* gaseous CF2ClCF2Cl⁻, doublet, much stretched, anion of: 1,2-dichlorotetrafluoroethane: ωB97X-D3(BJ) lowest Hirshfeld spin population on a single Cl atom 0.07, maximum Hirshfeld spin population on a single Cl atom 0.28, lowest Hirshfeld spin population on a single C atom 0.06, maximum Hirshfeld spin population on a single C atom 0.48, lowest Hirshfeld spin population on a single F atom 0.00, maximum Hirshfeld spin population on a single F atom 0.05
* Mo substituted for Si at the (211) twin boundary of C11b-type MoSi₂, distance to GB plane 1.9 Å, Si substituted, Γ = 1/0.85 nm⁻² (antisite atoms): r2SCAN meta-GGA (remark: not checked against measurements) energy change on moving the solute from a substitutional site in bulk MoSi₂ to the segregation site -1.55 eV
* cubic BAs (space group F4̄3m), silicon incorporated on the boron sublattice, charge +1, atom: As with 3 B at 2.06 Å and 1 Si at 2.28 Å, 2.3 Å from the defect: r²SCAN ΔSCF (remark: such values missed their lab check) EB(As 3d) − EB(As 3d, perfect crystal) 0.60 eV, initial-state As 3d binding-energy shift with respect to the pristine crystal 0.63 eV, final-state term of the As 3d CLS (referenced to the defect-free bulk) -0.03 eV
* bilayer GaS (parallel, AbbA BccB stacking), stacking read from the bottom up, capitals denote anions, electrostatically doped in a symmetric double-gate geometry, carrier temperature 300 K, ions clamped: DFT-LDA (remark: not checked against measurements) fraction of the added charge held by layer 1 from the bottom with the stack doped to 3×10¹³ holes per cm² 0.49, fraction of the added charge held by layer 2 from the bottom with the stack doped to 3×10¹³ holes per cm² 0.51, fraction of the added charge held by layer 1 from the bottom with the stack doped to 1×10¹³ holes per cm² 0.49, fraction of the added charge held by layer 2 from the bottom with the stack doped to 1×10¹³ holes per cm² 0.51, fraction of the added charge held by layer 1 from the bottom with the stack doped to 0.3×10¹³ holes per cm² 0.49, fraction of the added charge held by layer 2 from the bottom with the stack doped to 0.3×10¹³ holes per cm² 0.51
* bimolecular gas-phase insertion step SiCl₂ + SiCl(CH₃)₃ → CH₃Si(CH₃)₂SiCl₃: transition-state theory with Eckart tunneling on ωB97M-V//ωB97X-D3(BJ) (remark: this method missed its lab check on rates; may be far slower at low pressure) log10(k∞/k_coll) at 100 °C -13.6, log10(k∞/k_coll) at 200 °C -12.0, log10(k∞/k_coll) at 300 °C -10.9, log10(k∞/k_coll) at 400 °C -10.1
* gaseous InBr3(NHMe2)⁻, doublet, anion of: tribromo(dimethylamine)indium: ωB97X-D3(BJ) θ_max(Br–In–N) 87 deg
* α-cristobalite SiO₂(101) with 4.9 single Si-OH groups per nm², reaction O-MoCl4* + H2O → O-MoCl3(OH)* + HCl (co-reactant's ligand exchange; following O-H* + MoCl5 → O-MoCl4* + HCl; the grafted Mo is bonded to one O of the surface), 1.63 nm² supercell: rev-vdW-DF2//r²SCAN+rVV10 (remark: r2SCAN+rVV10 missed its lab check on barriers; a lower path may exist) activation barrier from the adsorbed state 0.93 eV, apparent barrier referenced to separated reactants -0.05 eV, reverse barrier from the adsorbed products 0.21 eV, overall energy barrier including desorption (largest rise from any state to a later one) 1.18 eV
* bare (111)-oriented copper surface, ordered monolayer of the phosphonic acid C8H19O3P (R-PO(OH)2 → RPO3H* + ½ H2, R = octyl), 3.64 molecules/nm², 1 per cell: rev-vdW-DF2 (remark: this kind of calculation missed its lab check) coating thickness t (highest atom of the surface before coating to highest atom of the monolayer, H ignored) 9.5 Å
* NH₂/NH₃-terminated AlN(0001), with NH₂ on 3/4 and NH₃ on 1/4 of the topmost Al atoms, inhibitor layer of butylphosphonic acid (bound by BuPO3H2 → PC4H10O3* + H*), surface cell area 1.00 nm²: rev-vdW-DF2//r²SCAN+rVV10 (remark: r2SCAN+rVV10 missed its lab check on layers' densities and losses; the polar slab has an unscreened field; this layer may not form) full-layer coverage, until sites run out or further molecules gain over 0.5 eV less than the first 4.0 molecules per nm²
* Rh₂Si (space group Pnma), Rh-rich by 0.2 at.%: PBEsol + transition-state theory with r²SCAN vibrations (remark: the same calculation in r2SCAN missed its lab check on diffusion in compounds; a lower path may exist) diffusion activation energy Q of Si along [010] for net transport, not tracer diffusion, at 300 °C 3.20 eV, log10 of the mass-transport (non-tracer) diffusion coefficient of Si along the b axis in cm²/s at 100 °C -47.5, log10 of the mass-transport (non-tracer) diffusion coefficient of Si along the b axis in cm²/s at 300 °C -32.6, log10 of the mass-transport (non-tracer) diffusion coefficient of Si along the b axis in cm²/s at 400 °C -28.4
* O-vacancy defect in an a-In-Ga-O film composition of In:Ga = 3:1 (atomic), number of atoms: 180, sample index: 1: HSE06 hybrid DFT (remark: a learned potential made the glass; not checked against measurements) activation energy for long-range migration out of the deepest trap site, charge +2 1.29 eV
* AuCu3-type YIn3 (space group Pm-3m), r2SCAN structure: r²SCAN + Boltzmann transport with a constant relaxation time (remark: this method missed its lab check on Hall coefficients for a constant mean free path) weak-field ordinary Hall coefficient at 295 K -3.53 ×10⁻¹⁰ m³/C